Computed values

Co16Nb6Ge7 (111) (Fm-3m) was studied in DFT-r2SCAN (remark: on the NbCo side of (111), next to Co and Nb), where its barrier to splitting adsorbed H2O in r2SCAN equals 0.33 eV, its transition-state energy for splitting H2O in r2SCAN equals -0.596 eV and its energy of H2O's fragments side by side in r2SCAN equals -2.69 eV. Within DFT-r2SCAN, the (0001) surface of InSn6Te8 (R-3) (remark: on (0001), O next to Sn, H to Te) is found to have a barrier to splitting adsorbed H2O in r2SCAN of 0.66 eV, a barrier to splitting gaseous H2O in r2SCAN of 0.38 eV, an energy of H2O's fragments side by side in r2SCAN of 0.36 eV and a transition-state energy for splitting H2O in r2SCAN of 0.383 eV. NiBiSe (100) (P213) was studied in DFT-r2SCAN (remark: on (100), O next to Ni, H to Se), where its barrier to splitting adsorbed H2O in r2SCAN equals 1.38 eV, its barrier to splitting gaseous H2O in r2SCAN equals 1.05 eV, its energy of H2O's fragments side by side in r2SCAN equals 0.97 eV and its transition-state energy for splitting H2O in r2SCAN equals 1.046 eV. Sn3AuBa (112) (I4mm) was studied in DFT-r2SCAN (remark: on the Sn side of (112), O next to Ba, H to Sn), where its barrier to splitting adsorbed H2O in r2SCAN equals 1.20 eV, its barrier to splitting gaseous H2O in r2SCAN equals 0.51 eV and its transition-state energy for splitting H2O in r2SCAN equals 0.513 eV. ZrSi2-type HfGe2 (001) was studied in DFT-r2SCAN (remark: on (001), O next to Hf, H to Ge and Hf), where its barrier to splitting adsorbed H2O in r2SCAN equals 0.60 eV, its transition-state energy for splitting H2O in r2SCAN equals -0.45 eV and its energy of H2O's fragments side by side in r2SCAN equals -1.26 eV. Hf2ScN3 (10-12) (P-3m1) was studied in DFT-r2SCAN (remark: on (10−12), nearest to N and Sc), where its barrier to splitting adsorbed H2O in r2SCAN equals 0.21 eV, its energy of H2O's fragments side by side in r2SCAN equals -0.78 eV and its transition-state energy for splitting H2O in r2SCAN equals -0.482 eV. InNi2Th (001) (Pmma) was studied in DFT-r2SCAN (remark: on (001), O next to Th, H to In and Th), where its barrier to splitting adsorbed H2O in r2SCAN equals 0.63 eV and its transition-state energy for splitting H2O in r2SCAN equals -0.053 eV. Within DFT-r2SCAN, CuGe2As3 (101) (Cc) (remark: on the second side of (101), O next to Ge, H to As) is found to have a barrier to splitting adsorbed H2O in r2SCAN of 0.51 eV, a transition-state energy for splitting H2O in r2SCAN of -0.159 eV and an energy of H2O's fragments side by side in r2SCAN of -1.10 eV. Within DFT-r2SCAN, Nb3B3C (010) (Cmcm) (remark: on the Nb side of (010), O nearest to Nb, H to B) is found to have a barrier to splitting adsorbed H2O in r2SCAN of 0.09 eV and a transition-state energy for splitting H2O in r2SCAN of -0.753 eV. NbTa4C4 (001) (I4/m) was studied in DFT-r2SCAN (remark: on (001), nearest to Ta), where its barrier to splitting adsorbed H2O in r2SCAN equals 0.58 eV and its transition-state energy for splitting H2O in r2SCAN equals -0.119 eV. Cu3AsSeS3 (021) (Cm) was studied in DFT-r2SCAN (remark: on the Cu3As side of (021), O next to As, H to S), where its barrier to splitting adsorbed H2O in r2SCAN equals 1.25 eV, its barrier to splitting gaseous H2O in r2SCAN equals 0.87 eV, its energy of H2O's fragments side by side in r2SCAN equals 0.50 eV and its transition-state energy for splitting H2O in r2SCAN equals 0.866 eV. Pd5B (010) (P21/c) was studied in DFT-r2SCAN (remark: on (010), next to Pd), where its barrier to splitting adsorbed H2O in r2SCAN equals 1.07 eV, its barrier to splitting gaseous H2O in r2SCAN equals 0.53 eV, its energy of H2O's fragments side by side in r2SCAN equals 0.10 eV and its transition-state energy for splitting H2O in r2SCAN equals 0.531 eV. Nb2TiC2 (10-1) (C2/c) was studied in DFT-r2SCAN (remark: on (10−1), O nearest to Nb and Ti, H to Ti), where its barrier to splitting adsorbed H2O in r2SCAN equals 0.04 eV and its transition-state energy for splitting H2O in r2SCAN equals -0.969 eV. The (310) surface of Co4Zn (I4/m) was studied in DFT-r2SCAN (remark: on (310), next to Co), where its barrier to splitting adsorbed H2O in r2SCAN equals 0.75 eV, its barrier to splitting gaseous H2O in r2SCAN equals 0.25 eV, its energy of H2O's fragments side by side in r2SCAN equals -1.06 eV and its transition-state energy for splitting H2O in r2SCAN equals 0.25 eV. CoBaSi2 (001) (Pmmn) was studied in DFT-r2SCAN (remark: on (001), O next to Ba, H to Ba and Si), where its barrier to splitting adsorbed H2O in r2SCAN equals 0.25 eV, its energy of H2O's fragments side by side in r2SCAN equals -1.98 eV and its transition-state energy for splitting H2O in r2SCAN equals -0.632 eV. chalcopyrite InCuSe2 (110) was studied in DFT-r2SCAN (remark: on (110), O next to In, H to Se), where its barrier to splitting adsorbed H2O in r2SCAN equals 1.07 eV, its barrier to splitting gaseous H2O in r2SCAN equals 0.22 eV, its energy of H2O's fragments side by side in r2SCAN equals 0.06 eV and its transition-state energy for splitting H2O in r2SCAN equals 0.219 eV. GaPtNi2 (111) (P4/mmm) was studied in DFT-r2SCAN (remark: on (111), O next to Ni, H to Pt), where its barrier to splitting adsorbed H2O in r2SCAN equals 0.83 eV, its barrier to splitting gaseous H2O in r2SCAN equals 0.44 eV and its transition-state energy for splitting H2O in r2SCAN equals 0.436 eV. CoY4Se3 (121) (P2/c) was studied in DFT-r2SCAN (remark: on (121), O next to Y, H to Co and Y), where its barrier to splitting adsorbed H2O in r2SCAN equals 0.15 eV, its energy of H2O's fragments side by side in r2SCAN equals -2.58 eV and its transition-state energy for splitting H2O in r2SCAN equals -0.786 eV. Zn2Pd8P (20-1) (C2/m) was studied in DFT-r2SCAN (remark: on (20−1), O next to Pd and Zn, H to Pd), where its barrier to splitting adsorbed H2O in r2SCAN equals 0.86 eV, its barrier to splitting gaseous H2O in r2SCAN equals 0.34 eV, its energy of H2O's fragments side by side in r2SCAN equals -0.56 eV and its transition-state energy for splitting H2O in r2SCAN equals 0.336 eV. The (10-10) surface of LaRu3B2 (P6/mmm) was studied in DFT-r2SCAN (remark: on (10−10), O next to La, H to Ru), where its barrier to splitting adsorbed H2O in r2SCAN equals 0.47 eV and its transition-state energy for splitting H2O in r2SCAN equals -0.5 eV. Ti5ZrC6 (131) (C2/m) was studied in DFT-r2SCAN (remark: on (131), O next to Zr, H to C and Zr), where its barrier to splitting adsorbed H2O in r2SCAN equals 0.40 eV and its transition-state energy for splitting H2O in r2SCAN equals -0.346 eV. Within DFT-r2SCAN, La5Te7 (12-1) (P-1) (remark: on (12−1), O next to La, H to La and Te) is found to have a barrier to splitting adsorbed H2O in r2SCAN of 0.84 eV and a transition-state energy for splitting H2O in r2SCAN of -0.022 eV. A15 SnNb3 (100) (Pm-3n) was studied in DFT-r2SCAN (remark: on (100), next to Nb), where its barrier to splitting adsorbed H2O in r2SCAN equals 0.28 eV, its transition-state energy for splitting H2O in r2SCAN equals -0.566 eV and its energy of H2O's fragments side by side in r2SCAN equals -2.61 eV. Within DFT-r2SCAN, the (10-17) surface of Hf2Ta2C3 (R-3m) (remark: on (10−17), next to Ta) is found to have a barrier to splitting adsorbed H2O in r2SCAN of 0.20 eV, a transition-state energy for splitting H2O in r2SCAN of -0.606 eV and an energy of H2O's fragments side by side in r2SCAN of -2.50 eV. GaRu4Mn2Ge (11-20) (R-3m) was studied in DFT-r2SCAN (remark: on (11−20), O next to Mn, H to Mn and Ru), where its barrier to splitting adsorbed H2O in r2SCAN equals 0.61 eV and its barrier to splitting gaseous H2O in r2SCAN equals 0.07 eV. Within DFT-r2SCAN, the (131) surface of Fe2Ni (Cmcm) (remark: on (131), O next to Fe, H to Fe and Ni) is found to have a barrier to splitting adsorbed H2O in r2SCAN of 0.77 eV, a barrier to splitting gaseous H2O in r2SCAN of 0.15 eV, an energy of H2O's fragments side by side in r2SCAN of -1.31 eV and a transition-state energy for splitting H2O in r2SCAN of 0.15 eV. Within DFT-r2SCAN, Y5AsTe4 (110) (I4/mmm) (remark: on (110), O next to Y, H to As and Y) is found to have a barrier to splitting adsorbed H2O in r2SCAN of 0.77 eV and a transition-state energy for splitting H2O in r2SCAN of -0.073 eV. Au3AcGe (112) (I4mm) was studied in DFT-r2SCAN (remark: on the Ge side of (112), O next to Ac, H to Ac and Ge), where its barrier to splitting adsorbed H2O in r2SCAN equals 0.64 eV and its transition-state energy for splitting H2O in r2SCAN equals -0.321 eV. Within DFT-r2SCAN, a (111) slab of auricupride (AuCu3) (remark: on (111), O next to Cu, H to Au and Cu) is found to have a barrier to splitting adsorbed H2O in r2SCAN of 1.16 eV, a barrier to splitting gaseous H2O in r2SCAN of 0.85 eV and a transition-state energy for splitting H2O in r2SCAN of 0.851 eV. Within DFT-r2SCAN, TaZr3C2N2 (01-18) (R-3m) (remark: on (01−18), O next to Zr, H to C and Zr) is found to have a barrier to splitting adsorbed H2O in r2SCAN of 0.28 eV and a transition-state energy for splitting H2O in r2SCAN of -0.491 eV. Within DFT-r2SCAN, the (011) surface of CoAs (Pnma) (remark: on (011), O next to Co, H to As) is found to have a barrier to splitting adsorbed H2O in r2SCAN of 1.23 eV, a barrier to splitting gaseous H2O in r2SCAN of 0.90 eV, an energy of H2O's fragments side by side in r2SCAN of 0.33 eV and a transition-state energy for splitting H2O in r2SCAN of 0.903 eV. Within DFT-r2SCAN, Ga9Zn2Li3 (013) (Immm) (remark: on (013), O next to Li, H to Ga) is found to have a barrier to splitting adsorbed H2O in r2SCAN of 0.38 eV and a transition-state energy for splitting H2O in r2SCAN of -0.355 eV.